Simulation summary

A Ru-on-Ti substitution in rutile TiO₂ (P4₂/mnm, no. 136) (charge 0, spin 1, about D2h symmetry, nucleus: Ti with 6 O at 1.91 to 1.99 Å, 2.93 Å from the atom with the most spin, mean of 2 alike) was studied in r2SCAN on HSE06 geometries (remark: not checked against measurements; the sign means little, as η is near 1), where its ⁴⁷Ti quadrupolar coupling constant equals -13.9 MHz.